Computed values

1. saddle point of the gas-phase Co(CH2CHCH2)(CO)3 + HN(CH3)2 → Co(N(CH3)2)(CO)3 + CH3CHCH2 protolysis step, along the triplet reaction coordinate: ωB97X-D3(BJ) magnitude of the imaginary frequency 1538 cm-1, total Hirshfeld charge on the first reactant's atoms 0.02 e, net spin population on the first reactant's atoms 1.90
2. a-Ga-Zn-O (cation ratio Ga:Zn = 2:1), Ga atom (bonded to 4 O; 3.96 Å from the defect) at interstitial H (charge -1; as H on metal; nearest metals Ga at 1.6 Å, Zn at 1.8 Å, Ga at 3.0 Å, Ga at 3.1 Å and Ga at 3.2 Å): r²SCAN (remark: not checked against measurements; a learned potential made the glass; usually not the lowest form at this charge; includes a lasting rearrangement of the glass; without the cell's charged background, about 0.2 eV higher per unit of positive charge; with the core hole its sign may differ) initial-state Ga 1s binding-energy shift (relative to its element's mean in the defect-free film) -0.06 eV, initial-state Ga 1s binding-energy shift (relative to the same atom without the defect) -0.13 eV